First-principles data

* PtNiSi in #119, (100) slab, film thickness 5.8 Å: r2SCAN E_vac − EF 4.91 eV
* Rb3As5O9 in P31m, neutral Rb vacancy, 34-atom cell, from the pure elements: PBE (remark: doubtful: it includes the strain energy of another functional's geometry) E_form 4.00 eV